First-principles data

compound, symmetry, functional, result
Mg8Fe2O11, P-1, HSE06 hybrid DFT, calculated lowest direct bandgap 3.53 eV
AlSeF7, P1, HSE06 hybrid DFT, calculated lowest direct bandgap 7.07 eV; calculated band-gap energy (incl. SOC) 7.05 eV
LaScC2, Pbam, r²SCAN+rVV10, formation energy per atom -0.3 eV atom⁻¹
Co2NiCu5, R-3m, r2SCAN meta-GGA, modulus of elasticity in shear 69 GPa; modulus of elasticity in tension 184 GPa